Calculated properties

With GGA-PBEsol, we obtain for PdSrP (space group No. 194) a coherence length without defects of 561 nm, a product of λ and the phonons' mean square energy of 156 meV², a spread of the superconducting gap over the Fermi surface of 66 %, a London penetration depth without defects of 50 nm and a logarithmic mean energy of the phonons that couple of 14.3 meV.